Computed values

Within r2SCAN, Mg2Pd8Ag [C2/m] is found to have a D(E_F) of 0.69 per eV per atom.

Within r2SCAN, rhombohedral KCa2AtO6 [R3] is found to have a calculated E_g^dir of 1.87 eV, a calculated fundamental gap including spin–orbit effects of 1.80 eV and a calculated smallest direct gap including spin–orbit coupling (SOC) of 1.91 eV.

Within r2SCAN+rVV10, triclinic C22H4F10N4O2 [P-1] is found to have a convex hull distance ΔE_hull of 350 meV per atom, a cohesive energy of 5.51 eV atom⁻¹ and a density of 2.06 g/cm³.

trigonal TlBiCoF6 [P3] was studied in r2SCAN+U, where its electron effective mass equals 15.00 m₀.